r2SCAN meta-GGA run on cubic Cs2MgI4 (cesium magnesium iodide) (Fd-3m, No. 227) finished: energy of formation = -1.5 eV per atom
r2SCAN meta-GGA run on K5V4Mo7O31 (Amm2) finished: energy of formation = -2.3 eV per atom
HSE06 hybrid DFT run on trigonal MgAl2Se4 (magnesium aluminum selenide) (P3m1, No. 156) finished: energy of formation = -1.1 eV per atom
r2SCAN meta-GGA run on tetragonal U3SbO4 (P4/mmm, No. 123) finished: energy of formation = -3.0 eV per atom